{"formula": "Al-Ru-Pd compound Al₂RuPd", "sg": "Fm3̄m, cubic", "xc": "DFT-PBEsol", "remark": "without LO-TO splitting", "top optical phonon [cm-1]": 325}